DFT results

With r2SCAN+rVV10, we obtain for (cyclopentadienyl)tris(dimethylamido)hafnium adsorbed on amorphous Si₃N₄ surface with 4.3 F atoms and 4.3 NH groups per nm² (A = 1.16 nm² per cell) (remark: not checked against measurements; one patch of a glass that a learned potential made; the adsorbed molecule has a nearly broken bond; the slab has a lower form) an adsorption energy of the intact molecule, negative when bound of -1.12 eV.

Calculations on (cyclopentadienyl)tris(dimethylamido)hafnium adsorbed on a full inhibitor layer of 2,2,6,6-tetramethyl-3,5-heptanedione (enol) (bound by Hthd + OH* → C11H19O2* + H2O; 1.7 per nm²) on amorphous HfO2 with 6.7 OH per nm² (1.19 nm² cell) with HSE06-D3(BJ)//r2SCAN+rVV10 (remark: not checked against measurements; one patch of a glass that a learned potential made) yield an adsorption energy of the intact molecule, negative when bound of -0.78 eV.

Calculations on (cyclopentadienyl)trimethoxohafnium adsorbed on a full inhibitor layer of bis(dimethylamino)dimethylsilane (bound by SiMe2(NMe2)2 → SiC4H12N* + C2H6N*; 1.3 per nm²) on clean W(110) surface (A = 1.48 nm² per cell) with r2SCAN+rVV10 (remark: not checked against measurements) yield an adsorption energy of the intact molecule, negative when bound of -0.66 eV.

Calculations on (2,4-dimethylpentadienyl)(ethylcyclopentadienyl)ruthenium adsorbed on a full inhibitor layer of butylphosphonic acid (bound by BuPO3H2 → PC4H10O3* + ½ H2; 5.6 per nm²) on clean TiN(100) (A = 1.78 nm² per cell) with optB88-vdW//r2SCAN+rVV10 (remark: not checked against measurements; its electronic state is in doubt) yield an adsorption energy of the intact molecule, negative when bound of -0.61 eV.

Calculations on tricarbonyl(trimethylenemethane)ruthenium adsorbed on a full inhibitor layer of butanoic acid (bound by nPrCOOH + OH* → C4H7O2* + H2O; 3.4 per nm²), less one molecule per cell, on non-crystalline SiO₂ with 4.1 surface OH groups per square nanometer (A = 1.45 nm² per cell) with r2SCAN+rVV10 (remark: not checked against measurements; one patch of a glass that a learned potential made; the slab has a lower form) yield an adsorption energy of the intact molecule, negative when bound of -0.63 eV.

Calculations on C6H6 adsorbed on clean Cu(111) surface (A = 0.88 nm² per cell) with optB88-vdW//r2SCAN+rVV10 (remark: not checked against measurements) yield an adsorption energy of the intact molecule, negative when bound of -0.63 eV.

With optB88-vdW//r2SCAN+rVV10, we obtain for Mo(CO)6 adsorbed on a full inhibitor layer of pyrrole (bound by pyrrole → C4H4N* + ½ H2; 4.6 per nm²), less one molecule per cell, on clean Mo(110) surface (A = 1.54 nm² per cell) (remark: not checked against measurements) an adsorption energy of the intact molecule, negative when bound of -0.57 eV.

Calculations on TiCl4 adsorbed on a full inhibitor layer of acetic acid (bound by AcOH → C2H3O2* + ½ H2; 7.6 per nm²) on clean Ru(0001) surface (A = 1.57 nm² per cell) with r2SCAN+rVV10 (remark: not checked against measurements; the adsorbed precursor is ionized, so this holds only at about one per cell) yield an adsorption energy of the intact molecule, negative when bound of -0.71 eV.

Calculations on acetylacetone (enol) adsorbed on clean Pt(111) surface (A = 1.07 nm² per cell) with rev-vdW-DF2//r2SCAN+rVV10 (remark: this method missed its lab check on desorption; its electronic state is in doubt) yield an adsorption energy of the intact molecule, negative when bound of -1.10 eV.

With r2SCAN+rVV10, we obtain for tetrakis(dimethylamido)molybdenum adsorbed on a full inhibitor layer of aniline (bound by aniline + OH* → C6H6N* + H2O; 4.5 per nm²), less one molecule per cell, on non-crystalline Al₂O₃ with 7.2 surface OH groups per square nanometer (A = 1.11 nm² per cell) (remark: not checked against measurements; one patch of a glass that a learned potential made; the slab has a lower form) an adsorption energy of the intact molecule, negative when bound of -0.69 eV.

Calculations on MoO2Cl2 adsorbed on a full inhibitor layer of ethanol (bound by EtOH + OH* → C2H5O* + H2O; 4.7 per nm²), less one molecule per cell, on non-crystalline Ta₂O₅ with 4.7 surface OH groups per square nanometer (A = 1.27 nm² per cell) with HSE06-D3(BJ)//r2SCAN+rVV10 (remark: not checked against measurements; one patch of a glass that a learned potential made; the slab has a lower form) yield an adsorption energy of the intact molecule, negative when bound of -1.00 eV.

Calculations on PH3 adsorbed on H-terminated Ge(100)-(2×1), one H per surface dimer atom (A = 1.28 nm² per cell) with rev-vdW-DF2//r2SCAN+rVV10 (remark: not checked against measurements) yield an adsorption energy of the intact molecule, negative when bound of -0.21 eV.

Calculations on (dimethylamino)trimethylsilane adsorbed on Cu₂O(100) surface bearing 5.6 bridging OH groups per nm², representing the native oxide of copper (A = 1.43 nm² per cell) with optB88-vdW//r2SCAN+rVV10 (remark: not checked against measurements) yield an adsorption energy of the intact molecule, negative when bound of -1.04 eV.